| formula | space group | case | theory | result |
|---|---|---|---|---|
| MgSnO3 | P21/m | -1.5% biaxial strain in the (001) plane | optB88-vdW | energy relative to the unstrained cell 3.039 meV/atom; mean in-plane stress, positive in tension -2.123 GPa |
| SrMgS₂O₈ | R3̄ | +1.5% (0001) biaxial strain | r²SCAN | energy relative to the unstrained cell 2.157 meV/atom; mean in-plane stress, positive in tension 1.924 GPa |
| GaAlNP | P3m1 | -2.25% [112̄0] uniaxial strain | rSCAN | energy relative to the unstrained cell 4.303 meV/atom; uniaxial stress, positive in tension -4.173 GPa |
| wurtzite InN | P63mc | +1.5% shear strain between [1-100] and [0001] | OFR2 | energy relative to the unstrained cell 0.480 meV/atom; shear stress 0.690 GPa |
| SiSe₂ (silicon diselenide) | I4̄2d | +2.4% (001) biaxial strain | PBEsol | energy relative to the unstrained cell 1.477 meV/atom; mean in-plane stress, positive in tension 0.445 GPa |
| half-Heusler HfPtGe | - | +2.4% biaxial strain in (111), no Poisson relaxation | r²SCAN | energy relative to the unstrained cell 24.81 meV/atom; mean in-plane stress, positive in tension 8.306 GPa |
| InGaAl₂N₄ | Amm2 | -1% (001) biaxial strain | PBEsol | energy relative to the unstrained cell 1.854 meV/atom; mean in-plane stress, positive in tension -2.336 GPa |
| Sc₂GaN₃ | P3̄m1 | -0.5% (0001) biaxial strain | CHGNet 0.3.0 (machine-learned potential) | energy relative to the unstrained cell 0.445 meV/atom; mean in-plane stress, positive in tension -1.326 GPa |